Simulation summary

Calculations on Ga3N6Sc2Y in C2 (+0.5% biaxial strain in the (010) plane) with GGA-PBEsol yield an atomic volume of 11 Å^3/atom. Calculations on C2MoSi in P6_3mc (+2% biaxial strain in the (0001) plane) with r²SCAN+D3(BJ) (remark: doubtful: the average over energy may be far from the value at the Fermi level itself, and can even change the other way) yield a density of states within about 0.2 eV of the Fermi energy of 0.300 states/eV per atom. With r²SCAN, we obtain for NbSi8TiZr2 in Pmm2 a density of states within about 0.4 eV of the Fermi energy of 0.318 states/eV per atom. Calculations on AlBi2O6Sc in P4/mmm with revPBE yield a CBM effective mass of 0.17 m0. With PBE+U, we obtain for O6Pb2TiZr in P4mm a computed minimum direct energy gap of 2.915 eV. With r²SCAN, we obtain for NaCl-type SeSn a unit cell dimension a of 6.008 Å, a theoretical density of 6.054 g cm⁻³ and a mean nearest-neighbour distance of 3.004 Å. Experimentally, it has a = 6.023 Å (NaCl type). Experimentally, SeSn (orthorhombic, Pnma) has a density of 6.18 g/cm³. Calculations on TiSiO4 in Cmmm with GW (G0W0 from PBEsol) yield a computed minimum direct energy gap of 2.850 eV. With PET-OMat-S (machine-learned potential), we obtain for MgGeSSe in R3m (remark: without LO-TO splitting) an ω_max(Γ) of 255 cm⁻¹. With AM05, we obtain for NiAs-type SnCu in P63/mmc a density of states within about 0.2 eV of the Fermi energy of 0.333 states/eV per atom and a mean magnitude of the group velocity on the Fermi surface of 11.04 10⁵ m/s. Calculations on TaNbIr2 in P4/mmm (-1.6% biaxial strain in the (001) plane) with GGA-PBEsol (remark: without LO-TO splitting) yield an ω_max(Γ) of 222 cm⁻¹. With GGA-PBE, we obtain for AgAs2CuSe2 in Pmn2_1 a theoretical density of 5.474 g cm⁻³, a mean nearest-neighbour distance of 2.448 Å, a unit cell dimension a of 4.059 Å, a unit-cell edge length b of 12.25 Å, a lattice constant c of 5.846 Å and a ⟨d⟩ from the Se site to its 4 NNs of 2.513 Å. Calculations on Ge4Si3Ta in P-43m with GGA-PBEsol yield a lowest zone-centre optic mode frequency (negative when imaginary) of 54.14 cm⁻¹. Calculations on a two-dimensional crystal of ordered Sn0.5Ge0.5O2 (-0.8% uniaxial strain along a shortest lattice vector) with GGA-PBE yield an ionization potential of 8.4 eV. With GGA-PBE, we obtain for a two-dimensional crystal of BiSScTe2 (+2% biaxial strain in its plane) a computed minimum direct energy gap of 0.857 eV. With PBE+D3(BJ), we obtain for Ga4S2SeTe in P3m1 an atomic volume of 24 Å^3/atom. Calculations on O3PbSr in Pm-3m with SevenNet-0 (machine-learned potential) yield a longitudinal wave speed cL in a polycrystal of 5.017 km s⁻¹, a transverse elastic wave velocity in the polycrystal of 2.866 km s⁻¹ and a ΘD (elastic) of 378.0 K.